When Hf4GaSn (space group Pbcm) (2 + 2 superlattice) is calculated with r²SCAN, the average distance between Ga and its 10 nearest neighbours is 2.823 Å.